Simulation summary

At the HSE06 (partly with r²SCAN force constants) + T-matrix level, the point defect Ni_{C} in 3C-SiC (charge +2, Ni relaxed off the site, like an interstitial beside a vacancy) (remark: not checked against measurements; the defect's scattering is probably a little low; a weak resonance can come from the cell's size; from a small supercell, whose images affect the defect strongly) shows a frequency of resonant phonon scattering of 3.8 THz.